When Al2 Lu1 O6 Sc1 (space group Pmma) (external pressure of 4 GPa) is calculated with PBEsol, the hole conductivity effective mass (directional harmonic mean) is 1.207 m_0.
We ran PET-OMat-S (machine-learned potential) on Co1 Pd2 Ru1 Si8 (space group P2/m) (remark: doubtful: it relaxed to a cell whose proportions differ from the given one's by over 8%) and found that its modulus of rigidity (Hill average) is 38.25 GPa and its Young's modulus (Voigt–Reuss–Hill average) is 105.1 GPa.
We ran PBE on In2WO6 (space group P42/mnm) (+1% biaxial strain in the (001) plane) (remark: without LO-TO splitting) and found that its highest optical phonon frequency at Γ is 787 cm-1.
We ran PBEsol on Al1 As3 Ga1 In1 (space group P3m1) (with the lattice vectors of InGaAlP₃) and found that its mean nearest-neighbor separation is 2.391 angstrom and its As-site bond length averaged over the 4 nearest neighbours is 2.426 angstrom.
When ordered Hf₀.₇₅Ti₀.₂₅N (space group Pm-3m) (under uniaxial strain of +2.4% in the [111] direction) is calculated with WC, the DOS within ~0.2 eV of E_F is 0.363 states/eV per atom.
We ran LDA on BiTeCl (space group P63mc) and found that its mean atomic volume is 30.6 Å3/atom.
When a 2D sheet of S4 Ta1 W1 is calculated with PBE, the electron work function is 5.83 eV.
We ran PBE+D3(BJ) on laffittite (AgHgAsS₃) (under biaxial strain of +0.5% in the (001) plane) (remark: doubtful) and found that its hole conductivity effective mass (directional harmonic mean) is 1.163 m_0.